Computed values

HSE06-D3(BJ)//r²SCAN+rVV10 with a CCSD(T) cluster correction gives the reaction PH3(g) → PH2* + H* (dissociative adsorption) at the two atoms of one dimer (bare Si and bare Si) on otherwise H-covered Si(001)-2×1 (2.36 nm² cell) (remark: not checked against measurements) a binding energy before reaction (negative if bound) of -1.03 eV and a reaction energy ΔE, separated reactants → product of -2.47 eV.

rev-vdW-DF2//r²SCAN+rVV10 predicts that the reaction O-Mo(NtBu)2(NMe2)* + H2O → O-Mo(NtBu)2(OH)* + HNMe2 (co-reactant's ligand exchange; following O-H* + Mo(NtBu)2(NMe2)2 → O-Mo(NtBu)2(NMe2)* + HNMe2; the grafted Mo is bonded to one O of the surface) on α-cristobalite SiO2(101) surface with a single-silanol density of 4.9 nm⁻² (1.63 nm² supercell) (remark: not checked against measurements) has a binding energy before reaction (negative if bound) of -0.69 eV, a net reaction energy including product desorption, from separated reactants to separated products of 0.12 eV, a reaction energy ΔE, separated reactants → separated products, at the most favorable site found of 0.02 eV, a pre-desorption reaction energy, from separated reactants to adsorbed products of -0.65 eV and a desorption energy of the volatile product of 0.77 eV.

rev-vdW-DF2//r²SCAN+rVV10 gives the etch step (*Ge)3GeH + NH3(g) → (*Ge)2GeH(NH2) + *GeH (NH3 breaking the Ge-Ge back bond) on H-terminated Ge(111) (one H per surface Ge atom) (cell area 1.25 nm²) (remark: not checked against measurements) a binding energy of the reactant to the surface (negative if bound) of -0.14 eV and a ΔE (separated reactants → product) of 1.20 eV.

RPBE//r²SCAN+rVV10 gives the reaction SiH2(g) + H* → SiH3* (insertion in a surface bond) at a surface C atom at a step's edge on H-terminated 4H-SiC(0001) with bilayer steps (2.62 nm² supercell) (remark: not checked against measurements; a structure isn't fully relaxed) a binding energy before reaction (negative if bound) of 0.18 eV and a reaction energy ΔE, separated reactants → product of -1.64 eV.

RPBE//r²SCAN+rVV10 predicts that the etch step (*N)SiF3 + NH3(g) → *NH + SiF3(NH2)(g) (NH3 breaking the last Si-N back bond; once the site has reacted with 2 HF) on (0001) surface of β-Si3N4 with 6.0 NH2 nm⁻² and 6.0 NH nm⁻² (1.50 nm² supercell) (remark: not checked against measurements) has an initial-state adsorption energy E_ads (negative values indicate binding) of -0.21 eV, a reaction energy ΔE = E(separated products) − E(separated reactants) of -0.40 eV and a ΔE_rxn (separated reactants → separated products, most favourable site found) of -0.46 eV.

rev-vdW-DF2//r²SCAN+rVV10 predicts that the reaction NH3(g) → NH2* + H* (dissociative adsorption) at the two atoms of one dimer (bare Ge and bare Ge) on 2×1-reconstructed Si(001), otherwise H-terminated (2.36 nm² supercell) (remark: not checked against measurements) has a binding energy before reaction (negative if bound) of -1.02 eV and a reaction energy ΔE, separated reactants → product of -0.93 eV.

RPBE//r²SCAN+rVV10 predicts that the etch step CCl4(g) → CCl3 (on 3 Cu) + Cl (on 3 Cu), where the CCl3 is held only through its Cl, with no bond from its C to the surface (CCl4 breaking its C-Cl bond) on bare Cu(111) (0.88 nm² cell) (remark: not checked against measurements) has an initial-state adsorption energy E_ads (negative values indicate binding) of 0.60 eV.

HSE06-D3(BJ)//r²SCAN+rVV10 predicts that the reaction AsH3(g) + H* → AsH2* + H2(g) (exchange with a surface group; the molecule's H atom bonds to the surface group's H atom, and the rest of the molecule stays on the surface) at a surface P atom on H-capped InP(001)-2×2 (dimers with one H each, 1.39 nm² simulation cell) (remark: not checked against measurements) has a binding energy before reaction (negative if bound) of -0.49 eV, a net reaction energy including product desorption, from separated reactants to separated products of 0.33 eV, a pre-desorption reaction energy, from separated reactants to adsorbed products of 0.22 eV and a desorption energy of the volatile product of 0.11 eV.